First-principles data

Within HSE06, the rhombohedral VTi3C3N (11-20) surface (R3m) (t_film = 6.0 Å) is found to have a computed band gap of 0.00 eV. the orthorhombic CaPtGa2 (010) surface (Cmcm) (t_film = 15.1 Å) was studied in HSE06, where its computed band gap equals 0.00 eV.